Simulation summary

When a vacant Zn site (Va_Zn) in rhombohedral Zn3GaAlSe6 (space group No. 146) is calculated with HSE06, the transition level (2+/0) above Ev is 0.10 eV, the transition level (2+/0) below Ec is 2.48 eV, the acceptor level (0/−) above Ev is 0.96 eV, the acceptor level (0/−) below Ec is 1.62 eV, the double acceptor level (−/2−) above Ev is 1.51 eV and the double acceptor level (−/2−) below Ec is 1.07 eV. When a statistically disordered mixed crystal of Ti2.2Mn0.8AlC (space group No. 221) is calculated with r2SCAN, the V/N is 14.1 A^3/atom. We ran HSE06 on the (110) surface of BaS (space group Pm-3m) (ending in BaS over BaS, from the bulk band edges) and found that its ionization potential is 4.50 eV. Experimentally, BaS (cubic, Fm-3m) has an ionisation energy of 4.9 eV (298 K, photoelectric threshold). We ran HSE06 on the (010) surface of BaSr3Zr4O12 (space group Pm) (ending in BaSrO2 over O, from the bulk band edges) and found that its ionization potential is 4.75 eV.